DFT results

| crystal | symmetry | case | functional | remark | ¹⁸¹Ta anisotropic hyperfine parameter b (A∥ = a + 2b) [MHz] |
|---|---|---|---|---|---|
| monoclinic HfO2 | P21/c | Ca on Hf's site next to Ta on Hf's site, charge 0, spin 1/2, about C1 symmetry, nucleus: Ta with 7 O at 1.87 to 2.24 Å, part of the defect, 3.85 Å from the atom with the most spin | hybrid DFT (HSE06) | transition-metal guests' couplings missed their lab check; this charge is never the stable one; the isotropic part lacks core polarization; in a test radical the isotropic part was over 25% off the all-electron value | 0.12 |